| crystal | space group | system | method | remark | average DOS within approximately ±0.4 eV of the Fermi level [states/eV per atom] |
|---|---|---|---|---|---|
| N7 Nb4 Ta3 | Amm2 | O-on-N substitution (site 1 of 7), 7.14% O-doped | MVS | - | 0.142 |
| 4Hb-TaS2 | P63/mmc | Au-on-Ta substitution (site 1 of 2), 1-in-12 replacement | rVV10 | - | 0.545 |
| N6 Y1 Zr5 | C2/m | neutral Zr monovacancy (site 3 of 3), supercell size: 36 atoms | WC | - | 0.249 |
| C3 S1 Ti4 | P63/mmc | F-on-C substitution (site 2 of 2), 16.7% F-doped | DFT-LDA | - | 0.429 |
| Al3 Rh1 Sc3 Si2 | P-62m | Cd-on-Al substitution, 1-in-9 replacement | r2SCAN+SOC | - | 0.309 |
| Se4 Ti3 | P63/m | - | r2SCAN meta-GGA | - | 0.599 |
| Ca1 Cu1 Y2 | P4/mmm | - | vdW-DF3-opt1 | - | 1.274 |
| Ga2 Mg3 Pd1 Y3 | P31m | neutral antisite Pd on the Mg sublattice, supercell size: 27 atoms | HSE06 hybrid DFT | - | 0.634 |
| Cu1 Pd6 Pt1 | Fm-3m | neutral Pd monovacancy, supercell size: 32 atoms | DFT-LDA | - | 1.389 |
| Ba2 Cu1 O3 | C2/m | - | r2SCAN meta-GGA | - | 0.135 |
| Cr1 Mo1 V2 | Fm-3m | - | HSE06 hybrid DFT | - | 0.753 |
| Nb1 Pt5 V4 | P4/mmm | - | DFT-LDA | - | 0.833 |
| Ba1 Co2 N2 | I4/mcm | - | GGA-PBEsol | - | 0.287 |
| 1T''-NbTe2 | - | Au-on-Nb substitution (site 2 of 2), 1-in-9 replacement | r2SCAN meta-GGA | - | 0.493 |
| Cu1 Rh2 Zr1 | P4/mmm | Zn-on-Cu substitution, 1-in-8 replacement | optPBE-vdW | doubtful | 0.743 |
| Al1 Li2 Pt1 | F-43m | neutral antisite Li on the Al sublattice, supercell size: 64 atoms | HSE06 hybrid DFT | doubtful | 0.304 |